Simulation summary

| Compound | Symmetry | Functional | Result |
|---|---|---|---|
| LaAsS | Pnma | r2SCAN meta-GGA | avg. Bader charge (La) 1.83 e; avg. Bader charge (As) -0.53 e; avg. Bader charge (S) -1.30 e |
| trigonal CsKNpCl6 | P-31c | r2SCAN+U | avg. Bader charge (Cs) 0.89 e; avg. Bader charge (K) 0.90 e; avg. Bader charge (Np) 2.36 e; avg. Bader charge (Cl) -0.69 e |
| La<sub>2</sub>Pd<sub>3</sub>Al<sub>9</sub> | Cmcm | r2SCAN meta-GGA | avg. Bader charge (La) 1.15 e; avg. Bader charge (Pd) -2.97 e; avg. Bader charge (Al) 0.73 e |
| CaAu<sub>2</sub> | P6/mmm | r2SCAN meta-GGA | avg. Bader charge (Ca) 1.47 e; avg. Bader charge (Au) -0.73 e |
| Pu<sub>2</sub>Rh<sub>3</sub>Al | R-3m | r2SCAN meta-GGA | avg. Bader charge (Pu) 1.15 e; avg. Bader charge (Rh) -1.35 e; avg. Bader charge (Al) 1.74 e |
| Co3Mn3S8 | R-3m | r2SCAN meta-GGA | avg. Bader charge (Co) 0.84 e; avg. Bader charge (Mn) 1.24 e; avg. Bader charge (S) -0.78 e |
| RhPd<sub>3</sub>Pt<sub>4</sub> | Immm | r2SCAN meta-GGA | avg. Bader charge (Rh) 0.18 e; avg. Bader charge (Pd) 0.08 e; avg. Bader charge (Pt) -0.10 e |
| Ba<sub>2</sub>MgAg<sub>4</sub>Ge<sub>3</sub> | P-4m2 | r2SCAN meta-GGA | avg. Bader charge (Ba) 1.26 e; avg. Bader charge (Mg) 1.41 e; avg. Bader charge (Ag) -0.61 e; avg. Bader charge (Ge) -0.50 e |